Cu4O3 [I41/amd], uniaxial strain ε = +0.75% along [100]; HSE06; net spin moment 0.3 μB per atom
ordered Ta0.5Nb0.5Co2 [P-3m1], P-3m1 ordering, 38% unlike pairs; PBEsol+DMFT; largest lasting magnetic moment of any d shell in the paramagnetic regime 0.406 Bohr magnetons; max. instantaneous d moment 1.765 Bohr magnetons; mass enhancement m*/m 1.465
FeCuGe [Cmcm]; HSE06; formation energy 0.0 eV per atom
Fe3Cu [Pmm2]; PBEsol; D_calc 8.631 g/cm³; mean NN distance 2.397 angstrom